Compound, Space group, Case, Functional, Remark, Result
4H-SiC, -, "Ir in an interstitial position (Irᵢ), net spin moment: 1 μB for charge +2, 0 μB for charge +1, metastable defect configuration for charge +2", r²SCAN, "one charge is never the lowest (negative U); such barriers missed their lab check, and real ones can be far lower", "classical barrier for hole capture at charge state +1 (configuration-coordinate diagram) 0.09 eV; Marcus-theory energy barrier to hole capture, initial charge +1 0.09 eV"
polar o-phase (Pca21) HfO₂(001) capacitor with SrO-terminated SrVO₃(001) top and bottom electrodes shorted together, -, "8 cation planes thick, cubic perovskite SrVO3 strained to fit the film, abrupt single-domain model, polarization counted from cubic fluorite, at the interface that the polarization points toward", r2SCAN+rVV10, not checked against measurements; the electrode is strained by up to 7.2%, "areal density of contacts between hafnium in the film and oxygen in the electrode 7.6 per nm²; shortest Hf(film)–O(electrode) distance 2.04 Å; avg. contact length, film Hf to electrode O 2.04 Å; areal density of contacts between oxygen in the film and strontium in the electrode 7.6 per nm²; shortest O(film)–Sr(electrode) distance 2.46 Å; avg. contact length, film O to electrode Sr 2.46 Å"
gas-phase dissociation Hf(NMe2)3(OiPr)⁻ → Hf(NMe2)3 + OiPr⁻, -, -, ωB97M-V//ωB97X-D3(BJ), not checked against measurements; the ion is at best metastable, ΔE_diss(0 K) 3.01 eV
gas-phase reaction ZnH(SiH3) → ZnH + SiH3, -, -, a collision-limit estimate on CCSD(T)//PBE0-D3(BJ), not checked against measurements, upper bound on log10(k∞/s⁻¹) at 200 °C -15.0; upper bound on log10(k∞/s⁻¹) at 300 °C -9.4; upper bound on log10(k∞/s⁻¹) at 400 °C -5.5
clean (0001) surface of ruthenium, -, "RuO4 adsorbed on a full inhibitor layer of methanesulfonic acid (bound by MeSO3H → CH3SO3* + ½ H2; 5.7 per nm²), less one molecule per cell,, supercell area of 1.57 nm²", rev-vdW-DF2//r2SCAN+rVV10, not checked against measurements; its electronic state is in doubt, "adsorption energy for molecular (undissociated) adsorption, negative if favourable -2.72 eV"
glassy In₂O₃, -, "O atom (bonded to 3 In; 3.31 Å from the defect) at interstitial H (charge +1; as a hydroxyl; nearest metals In at 2.7 Å, In at 2.7 Å, In at 2.7 Å, In at 2.8 Å and In at 2.9 Å)", LAK on r2SCAN geometries, such values missed their lab check; a learned potential made the glass, ¹⁷O QCC (C_Q) 4.77 MHz
"amorphous WO₃ surface bearing 4.1 OH groups per square nanometer, a model of the native oxide on W metal", -, "reaction O-H* + Hf(NMe2)4 → O-Hf(NMe2)3* + HNMe2 (Hf(NMe2)4 = tetrakis(dimethylamido)hafnium) at a full inhibitor layer of (dimethylamino)trimethylsilane (bound by SiMe3(NMe2) + H* → SiC3H9* + C2H7N; 2.7 per nm²), less one molecule per cell,, supercell area of 1.46 nm²", rev-vdW-DF2//r2SCAN+rVV10, "not checked against measurements; may be too low, as electrons probably enter the slab's coarsely sampled conduction band; one patch of a glass that a learned potential made", "E(adsorbed products) − E(separated reactants) 0.00 eV; overall reaction energy, separated reactants to separated products 0.00 eV"
rutile SnO2, P42/mnm, "Zn on Sn's site, charge -2", HSE, -, on-site spring constant k_min of zinc in the most compliant direction 5.6 eV/Å²; on-site IFC of Zn (intermediate axis) 7.7 eV/Å²; on-site force constant of Zn along the stiffest direction 11.9 eV/Å²
O dangling bond with two Hf back bonds close to the interface of amorphous HfO₂ on monolayer WS₂, -, "in the amorphous HfO₂, 1.2 Å away from interface 1", HISS, one site in one model; shallow levels aren't counted, lowest-energy charge state throughout the monolayer WS₂ gap -1 e
"yttrium-doped HfO₂, monoclinic P21/c polymorph, 6.25% cation-site substitution, 1.56% of O sites vacant as compensation", -, "in-plane lattice fixed to the polar phase's (001) plane at +2% biaxial strain, most stable orientation of this phase, one Hf₃₀Y₂O₆₃ special quasirandom structure", r²SCAN, not checked against measurements, shortest cell edge in the pseudocubic setting 5.147 Å; intermediate-length cell edge in the pseudocubic setting 5.148 Å; longest pseudocubic lattice constant 5.366 Å
the gas-phase protolysis NiCp2 + N2H4 → Ni(NH2NH)Cp + CpH, -, -, r2SCAN-D4//ωB97X-D3(BJ), the same calculation in ωB97M-V missed its lab check on activation energies; the saddle lies below the separated products, "Δ‡H at 298 K (singlet PES, referenced to separated reactants) 70.9 kJ/mol"
an adlayer of SiCl on Ni-terminated δ-Ni2Si(100) (axes b < a < c), -, 1.05 nm² cell, RPBE//rev-vdW-DF2, not checked against measurements; at best metastable in rev-vdW-DF2, "mean energy of formation per adspecies at a surface density of 11.5 nm⁻², relative to SiH₄(g), HCl(g) and H₂(g) -0.50 eV"
Y on Pd's site in free-standing monolayer PdSe2 (pentagonal), -, -, rev-vdW-DF2, such values missed their lab check, (+/0) level relative to the valence band maximum 0.42 eV; (+/0) level's depth below the conduction band minimum 0.97 eV; position of the +1/0 defect transition level relative to E_vac -5.18 eV; (0/-) level relative to the valence band maximum 0.86 eV; (0/-) level's depth below the conduction band minimum 0.54 eV; position of the 0/-1 defect transition level relative to E_vac -4.74 eV
a-In-Ga-Zn-O (In:Ga:Zn = 2:1:1) containing an H_i defect, -, "charge +1 (hydroxyl), O–In bond lengths 2.16 and 2.22 Å, H to next O 2.06 Å", r²SCAN, a learned potential made the glass; this method's wavenumbers just missed their lab check, harmonic O–H stretch wavenumber 3482 cm⁻¹; r(O–H) 0.980 Å; net atomic charge of H from Bader analysis 0.60 e
Ge(001)-(2×1):Cl, -, "reaction Si (second layer) + Ge (top layer) → Si (top layer) + Ge (second layer) (direct exchange between the top two layers; the two bonded atoms swap places directly, with no adatom or vacancy to help), surface supercell of 2.56 nm²", r2SCAN+rVV10, not checked against measurements, activation energy barrier (Ea) 2.53 eV; reverse activation barrier Ea(rev) 2.91 eV
"H₂O-adsorbed α-quartz SiO₂ (0001) surface, 9.7 geminal silanol groups/nm²", -, "adsorbed as the whole molecule, 0.70 per square nanometre", RPA@PBEsol//r2SCAN+rVV10, the same calculation in CCSD(T)-corrected RPA+rSE missed its lab check, "adsorption energy, defined as E(adsorbate/surface) − E(surface) − E(free adsorbate) -0.37 eV"